Q: What does PBEsol on r2SCAN geometries give for Ca replacing Rh at the coherent twin interface with (111) twin plane in Rh [Fm-3m] (remark: not checked against measurements)?
A: The E_seg at the site nearest the fault plane, negative for binding is -0.085 eV and the E_seg at the most stable site near the fault, negative for binding is -0.104 eV.

Q: What does HSE06 on r2SCAN geometries give for Sn_In at the (110) APB in InAs [F-43m] (after shear displacement parallel to the boundary plane, starting from the ideal structure, defect charge q = +1) (remark: not checked against measurements; the reference site may not be converged)?
A: The E_seg at the site nearest the fault plane, negative for binding is -0.295 eV.

Task: estimate the RPBE on r2SCAN geometries result for Rh replacing Ir at the coherent twin interface with (111) twin plane in Ir [Fm-3m] (remark: not checked against measurements).
Answer: E_seg at the site nearest the fault plane, negative for binding -0.035 eV

Q: What does HSE06 on r2SCAN geometries give for Br on Te's site at the coherent twin boundary on (111) in ZnTe [F-43m] (a rotation twin, charge +1) (remark: not checked against measurements)?
A: The dopant segregation energy at the site closest to the fault plane, taken from the side of the polar fault with the lower dopant energy, negative values meaning segregation is favored is -0.008 eV.

Q: What does r²SCAN give for S substituting for N at the I1 intrinsic stacking fault on (0001) in InN [P6_3mc] (defect charge of +1) (remark: not checked against measurements)?
A: The dopant segregation energy at the site closest to the fault plane, taken from the side of the polar fault with the lower dopant energy, negative values meaning segregation is favored is 0.014 eV and the minimum segregation energy over sites near the planar fault, for the side of the polar fault on which the defect has the lower energy, negative if bound to the fault is -0.029 eV.

Q: What does PBEsol on r2SCAN geometries give for Sn_Sb at the ISF on the (111) plane in GaSb [F-43m] (defect charge of -1) (remark: not checked against measurements)?
A: The dopant segregation energy at the site closest to the fault plane, taken from the side of the polar fault with the lower dopant energy, negative values meaning segregation is favored is 0.035 eV and the minimum segregation energy over sites near the planar fault, for the side of the polar fault on which the defect has the lower energy, negative if bound to the fault is 0.011 eV.

Q: What does RPBE on rescaled rev-vdW-DF2 geometries give for Br in place of one Si atom 2.6 Å below the Si-terminated MnP-type RhSi(011) surface (axes b < a < c) (remark: the same calculation in rev-vdW-DF2 missed its lab check on pure metals; reference state: a whole plane shifted sideways, so it may depend on the slab's size)?
A: The E_seg (vs. equivalent site 4.2 Å deep, negative when this site is preferred) is 0.59 eV.

Task: estimate the HSE06 on r2SCAN geometries result for sodium interstitial at the I2 intrinsic stacking fault on the (0001) plane in ZnO [P6_3mc] (defect charge of +1) (remark: not checked against measurements).
Answer: minimum segregation energy over sites in the planar fault, for the side of the polar fault on which the defect has the lower energy, negative if bound to the fault 0.750 eV and minimum segregation energy over sites near the planar fault, for the side of the polar fault on which the defect has the lower energy, negative if bound to the fault -0.007 eV